Formula  Symmetry  Case  Method  V/N [Å^3/atom]
SrPtCuZn  R3m  +2.4% [1-100] uniaxial strain  HSE06 hybrid DFT  22.1